DFT results

The etch step (*O)Si(CH3)3 + FNO(g) → (*O)SiF(CH3)2 + CH3(NO)(g) (FNO replacing CH3) on α-cristobalite SiO2(101) with mixed OSiMe3/OH termination (2.4 and 2.4 nm⁻², respectively) (in-plane supercell area: 1.63 nm2) was studied in HSE06-D3(BJ)//r2SCAN+rVV10 (remark: not checked against measurements; a structure isn't fully relaxed), where its reaction energy before product desorption, relative to the separated reactants equals -2.37 eV.
Within DD-PBE0, H_i defect in amorphous In-Ga oxide, cation ratio In:Ga = 1:2 (sample #5 (180 atoms), Fermi level at the CBM, relative to ½H2) (remark: a learned potential made the glass; not checked against measurements) is found to have a formation energy at the most stable site in charge state +1 of -0.34 eV and a formation energy of the charge -1 defect at its most stable site, with only hydrides counted in the -1 state of 0.14 eV.
Within B2GP-PLYP-D3(BJ)//ωB97X-D3(BJ), the gas-phase reaction e + GeF(NH2) → NH2⁺ + GeF + 2e (remark: not checked against measurements) is found to have a thermodynamic threshold energy at 0 K of 14.95 eV.
Within r2SCAN meta-GGA, a Ga–vacancy defect pair (Ga_In–v_In) in bixbyite In2O3 [Ia-3] (charge state -3, on the In site with 6 O neighbors at 2.18 Å and the In site with 6 O neighbors at 2.13–2.23 Å) (remark: such values missed their lab check, which had only other elements) is found to have an In 3d binding energy shift relative to defect-free bulk in the initial-state approximation (single atom 2.6 Å from the defect centre) of -1.24 eV, an In 3d binding energy shift relative to defect-free bulk in the initial-state approximation (single atom 3.0 Å from the defect centre) of -1.20 eV, an average change in indium 3d binding energy from its perfect-crystal value for 2 atoms 3.8 Å from the defect center (initial-state approximation) of -1.23 eV and an In 3d binding energy shift relative to defect-free bulk in the initial-state approximation (single atom 4.5 Å from the defect centre) of -1.24 eV.
Within DD-PBE0 on HSE06 geometries, a Ge-for-N substitution (Ge_N) in β-Si3N4 (charge +2, spin 1/2, on the N site with 3 Si at a mean 1.73 Å, about C1 symmetry, nucleus: Ge with 1 N at 2.07 Å and 3 Si at 2.23 to 2.35 Å, part of the defect and with the most spin) (remark: this charge is never the stable one; the isotropic part lacks core polarization) is found to have a ⁷³Ge Fermi contact hyperfine interaction of 31.2 MHz and a uniaxial part (A∥ − A_iso)/2 of the Ge-73 hyperfine tensor of -27.2 MHz.
An O atom (bonded to 1 In and 3 Zn; 3.23 Å from the defect) at an O vacancy holding two H (charge +2; as one H on metal and a hydroxyl; the missing O was bonded to 2 In and 2 Zn; nearest metals Zn at 1.8 Å, Zn at 2.3 Å, In at 2.5 Å, In at 2.6 Å and Zn at 2.8 Å) in amorphous InZnO_x (In/Zn = 1/3) was studied in HSE06 on r2SCAN geometries (remark: such values missed their lab check; a learned potential made the glass), where its ¹⁷O quadrupolar coupling constant C_Q equals -1.93 MHz.
Within r2SCAN+rVV10, a free-standing (011) film of 12 cation layers cut from polar orthorhombic (Pca21) Hf0.5Zr0.5O2 (polar axis c, Hf and Zr in alternate planes, 1×2 cell, with 1 × (O²⁻ added on the positive face and O²⁻ taken off on the negative face) per 75 Å² cell) (remark: not checked against measurements) is found to have a projection of the mid-slab polar displacement onto its bulk direction, normalized by the bulk magnitude of 105 %, an in-plane cation–anion polar displacement magnitude δ∥ at the film center of 0.207 angstrom and an out-of-plane cation displacement relative to the anions at the slab centre (towards the positive face) of 0.220 angstrom.
the HF adsorbate on the Al/Co-terminated CoAl(110) facet was studied in detailed balance with unit sticking on RPBE//rev-vdW-DF2 (remark: the same calculation in rev-vdW-DF2 missed its lab check on binding energies), where its log10 k_des(200 °C) in s⁻¹ equals 13.0, its log10 k_des(300 °C) in s⁻¹ equals 13.0 and its log10 k_des(400 °C) in s⁻¹ equals 13.1.
Within r2SCAN+rVV10//rev-vdW-DF2, SiHBr3 adsorbed on the (110) facet of Mo3Si with Si as the terminating layer (remark: the same calculation in rev-vdW-DF2 missed its lab check on binding energies; some starts fell apart, so it may be short-lived) is found to have a Gibbs adsorption energy within the harmonic approximation at 200 °C and 10 Pa of 0.64 eV, a Gibbs adsorption energy within the harmonic approximation at 300 °C and 10 Pa of 0.89 eV and a Gibbs adsorption energy within the harmonic approximation at 400 °C and 10 Pa of 1.15 eV.
Within scalar-relativistic r2SCAN, an isolated pair of neutral Sr and Sb atoms (lowest electronic state found) is found to have an energy gap between the two lowest electronic configurations found at 0.7 Å of 0.11 eV, an energy gap between the two lowest electronic configurations found at 0.8 Å of 0.72 eV, an energy gap between the two lowest electronic configurations found at 1.2 Å of 0.61 eV, an energy gap between the two lowest electronic configurations found at 1.3 Å of 0.04 eV, an energy gap between the two lowest electronic configurations found at 1.4 Å of 0.47 eV and an energy gap between the two lowest electronic configurations found at 1.5 Å of 0.90 eV.
the gas-phase protolysis CuCl + (CH3)3CNH2 → Cu((CH3)3CNH) + HCl was studied in ωB97X-D3(BJ), where its ΔS_rxn at 298 K and 1 bar equals -3.3 J/(mol K) and its ΔZPE_rxn equals -15.0 kJ/mol.
Within RPBE, substitutional Ag (Ag_Au) in Au (remark: the same calculation in PBEsol missed its lab check) is found to have a relaxation volume of 0.0 Å^3, a biaxial strain coefficient of the formation energy, (111) plane, tensile strain positive of 0 meV/% and a dE_f/dε (uniaxial stress ∥ [100], tensile ε > 0) of 0 meV/%.
the reaction C2H4* → 2 CH2* on Pt(111) was studied in harmonic transition-state theory on optB88-vdW//rev-vdW-DF2 (remark: the same calculation in rev-vdW-DF2 missed its lab check on barriers), where its log10 of the forward rate coefficient in s⁻¹ at 200 °C equals -8.3, its log10 of the forward rate coefficient in s⁻¹ at 300 °C equals -4.5, its log10 of the forward rate coefficient in s⁻¹ at 400 °C equals -1.9, its log10(k_rev/s⁻¹) at 300 °C, per site at unit coverages equals 0.7 and its log₁₀ of the surface reaction probability per collision from the gas phase at 300 °C equals -9.2.
Within r2SCAN meta-GGA, a Zn atom (neighbours O at 1.91, 1.95, 2.03 and 2.03 Å; H at 1.78 Å; nearest metal In at 2.91 Å; 1.78 Å from the defect) at an O vacancy holding two H (charge +1; as two H on metals; the missing O was bonded to 3 In and 1 Zn; nearest metals In at 2.0 Å, Zn at 2.1 Å, In at 2.3 Å, In at 2.5 Å and Zn at 3.6 Å) in amorphous InGaZnO_x (In/Ga/Zn molar ratio 2/1/2) (remark: a learned potential made the glass; the structure isn't a minimum in HSE06; this form is never the stable one in HSE06) is found to have a s contribution to the local spin moment in the PAW sphere of -0.012 electrons, a p-projected spin density integrated over the atomic PAW sphere of -0.006 electrons and a d contribution to the atomic spin moment inside the PAW sphere of 0.082 electrons.
the gas-phase reaction MoOF4 + SiH(NH2)3 → MoH(O)F3 + SiF(NH2)3 (second reactant: a molecular model of a hydride on nitride; surface modeled: silicon nitride) was studied in ωB97M-V//ωB97X-D3(BJ) (remark: not checked against measurements), where its enthalpy of reaction at 298 K equals -60.6 kJ/mol, its reaction Gibbs free energy (T = 100 °C, p = 1 bar) equals -66.2 kJ/mol, its reaction Gibbs free energy (T = 200 °C, p = 1 bar) equals -67.9 kJ/mol, its reaction Gibbs free energy (T = 300 °C, p = 1 bar) equals -69.5 kJ/mol and its reaction Gibbs free energy (T = 400 °C, p = 1 bar) equals -71.2 kJ/mol.
the dissociation of gaseous Mo(CO)2 into Mo(CO) and CO was studied in r2SCAN-D4//ωB97X-D3(BJ) (remark: not checked against measurements; a ground state's spin is unsure), where its D_0 equals 2.01 eV.
A H-for-O substitution (H_O) in zinc oxide (ZnO) (in the q = +1 charge state) was studied in r2SCAN + T-matrix (remark: not checked against measurements; the defect's scattering is probably a little low; a weak resonance can come from the cell's size; rough, as an atom is too loosely held to be harmonic), where its resonant frequency of phonon–defect scattering equals 1.0 THz.
the CsCl-type IrAl Σ3 (11-1)/(-1-15)[1-10] asymmetric tilt boundary was studied in PBEsol + Landauer transport (remark: the same calculation in r2SCAN missed its lab check on pure metals' clean boundaries; may not be converged), where its AR equals 7.74 fΩ m², its mean reflection coefficient for electrons arriving from the (11-1) grain equals 71.6 %, its mean reflection coefficient for electrons arriving from the (-1-15) grain equals 72.2 % and its ballistic Landauer conductance per unit area equals 0.09287 ×10¹⁵ S/m².
TaF4 adsorbed on the (10-12) facet of TaSi2 with Si as the terminating layer was studied in optB88-vdW//rev-vdW-DF2 (remark: the same calculation in rev-vdW-DF2 missed its lab check), where its adsorption energy (negative values indicate binding) equals -2.38 eV and its formation energy relative to Ta(s), HF(g) and H2(g) equals -5.61 eV.
Within HSE06 on r2SCAN geometries, a Ga atom (with a share of the trapped electrons; neighbours O at 1.84, 1.87, 1.90 and 1.91 Å; nearest metal In at 3.07 Å; 2.26 Å from the defect) at an O vacancy (charge 0; the missing O was bonded to 1 In, 1 Ga and 1 Zn; nearest metals In at 1.8 Å, Zn at 1.9 Å, Ga at 2.3 Å, In at 2.9 Å and In at 3.5 Å) in amorphous InGaZnO4 (remark: such values missed their lab check; a learned potential made the glass) is found to have a ⁷¹Ga NMR quadrupolar coupling parameter C_Q of 33.2 MHz and an asymmetry ηQ of the quadrupole coupling tensor of 0.55.
Within r2SCAN on r2SCAN+rVV10 geometries, a surface Ti atom (bonded to H and 8 Si; 0.1 Å above the adsorbate-free surface's top heavy atom) beside intact adsorbed SiH4 on bare TiSi2 (001) substrate (C54 phase) (adsorbed at a surface density of 0.64 × 10¹⁴ per cm²) (remark: the thin slab distorts; the surface is metastable, as it has a lower form) is found to have a Bader atomic charge q(Ti) in the electronic ground state of 1.29 e and a Bader atomic charge q(Ti) in the core-hole final state, hole charge counted of 0.89 e.
the bcc W(110) metal-to-metal contact with an interfacial layer of melt-quenched Ta2N, ca. 10 Å thick (mean value from 3 small supercells, layers from the bottom up, close-packed rows in parallel) was studied in r2SCAN + Landauer transport (remark: this method missed its lab check on sharp joins of pure metals; a learned potential made the glass; the film is partly ordered), where its AR equals 4.07 fΩ m².
Interstitial Ge in alpha-Al2O3 [R-3c] (in the lowest form on its migration path) was studied in DFT (PBEsol) (remark: not checked against measurements), where its algebraically smallest eigenvalue of Pij, the elastic dipole tensor, in the 0 charge state (positive if the crystal expands) equals 43.5 eV, its second-largest principal component of the elastic dipole tensor for charge state 0 (positive if the defect expands the lattice) equals 43.5 eV and its P1 in the 0 charge state (elastic dipole principal values ordered P1 ≥ P2 ≥ P3, positive for dilatation of the crystal) equals 50.1 eV.
a Ga dangling bond (backed by two As and one O) with Si in place of the Ga near the interface of Al2O3 on cation-terminated In0.5Ga0.5As(001) (distance into In0.5Ga0.5As from interface 1: 0.4 Å (upper cation-terminated (001) face of In0.5Ga0.5As, Al2O3 overlayer)) was studied in HSE06 hybrid DFT (remark: one site in one model; a metastable level; a nearby site is lower; a lower state of another sort isn't counted; this method missed its lab check), where its ε(-1/-2) − E_VBM, In0.5Ga0.5As equals 0.42 eV.